Simulation summary

Task: estimate the r2SCAN meta-GGA result for Mo3SiP5 [No. 157].
Answer: calculated E_gap 0.00 eV

Task: estimate the G0W0 with spin-orbit coupling result for K2SnGeH6 [R3m].
Answer: calculated E_gap 3.41 eV

Q: What does HSE06 hybrid DFT give for CuMgAlSe3 [No. 8]?
A: The calculated E_gap is 1.87 eV.

Q: What does GW (G0W0@r²SCAN) give for NaNbN2 [No. 166] (start: r²SCAN)?
A: The calculated E_gap is 1.79 eV.

Q: What does HSE06 hybrid DFT give for CsSbSCl2 [Cm]?
A: The calculated E_gap is 1.04 eV.

Q: What does r²SCAN+rVV10 give for Th3Pa2Sb4 [No. 193]?
A: The calculated E_gap is 0.00 eV.

Task: estimate the HSE06 hybrid DFT result for FeZrS [No. 216].
Answer: calculated E_gap 1.31 eV

Task: estimate the G0W0 with spin-orbit coupling result for Sr2AsCl [No. 166].
Answer: calculated E_gap 2.49 eV